EAM (force field) gives a Ti2Ag(110) slab [I4/mmm, No. 139] (8.1 Å film) a surface formation energy of 1.3 J/m².

r2SCAN predicts that the (100) surface of θ-Al2Cu [I4/mcm] (12.0 Å film) (remark: doubtful) has a density of electronic states g(E) within roughly 0.2 eV on either side of the Fermi level of 0.331 states/eV per atom.

PBE gives a PdNi(11-20) slab [R-3m, No. 166] (6.7 Å film) a mean NN distance of 2.517 Å, a slab thickness between the outermost nuclei of 5.423 Å and a minimum atomic pair distance r_min of 2.403 Å.

PBE predicts that a zinc-blende SiGe(110) slab (9.9 Å film, hydrogen-capped) has an electron affinity χ of 3.4 eV.

PBEsol gives HfZr2N3 [P-3m1, No. 164] a density of electronic states g(E) within roughly 0.4 eV on either side of the Fermi level of 0.303 states/eV per atom.

PBE+D3(BJ) predicts that a Ga2AlBAs4(11-20) slab [P3m1, No. 156] (5.8 Å film) has an electron affinity χ of 4.8 eV.

r2SCAN predicts that a FeB-type HfSi(100) slab (13.7 Å film) has a work function of 2.7 eV.

r2SCAN gives B11 TiAg [P4/nmm, No. 129] a density of electronic states g(E) within roughly 0.2 eV on either side of the Fermi level of 0.383 states/eV per atom and an average Fermi velocity of 4.662 10⁵ m/s.

MS2 gives a tetragonal BaO2(001) slab (3.5 Å film) an ionization potential (IP) of 4.4 eV.

PBE gives D019 NbCo3 a ΔHf of -0.2 eV atom⁻¹. Experiment gives NbCo3 (phase not stated) a formation enthalpy of -14.1 kcal/mol (298 K).

PET-OMat-S (machine-learned potential) gives Nb3CN2 [Immm, No. 71] a minimum optical phonon frequency ω_min at the Γ point (imaginary modes negative) of 127.8 1/cm.

PET-MAD-S 1.6 (machine-learned potential) gives Pd2SnGe [Pmn2_1, No. 31] a ΔHf of -0.4 eV atom⁻¹.

PBE predicts that a half-Heusler TaFeSb(110) slab [F-43m, No. 216] (14.7 Å film) (remark: doubtful) has a work function of 4.2 eV.

PET-OMat-S (machine-learned potential) gives an In2AlSb2As(100) slab [Imm2, No. 44] (6.6 Å film) a surface formation energy of 0.4 J/m².

PBE gives the (110) surface of In [Im-3m] (16.2 Å film) a surface formation energy of 0.3 J/m². As measured, In (I4/mmm) has a mean surface energy of 0.63 J/m² (generally measured just below melting point).

PBE+D3(BJ) gives Bi2SeS2 [Pm] a mean atomic volume of 26 Å3/atom.